DFT results

With DFT-HSE06, we obtain for hexagonal Mg$_{6}$Se$_{5}$S (space group P$\bar{6}$2m, #189) (remark: doubtful: it includes the strain energy of another functional's geometry) a mixing enthalpy with respect to P63/mmc MgSe and P63/mmc MgS of 6.219 meV per atom.